Computed values

PdNi2 (space group Immm) (-2% biaxial strain in the (010) plane) was studied in GGA-PBEsol, where its magnetic moment per atom equals 0.55 μB per atom.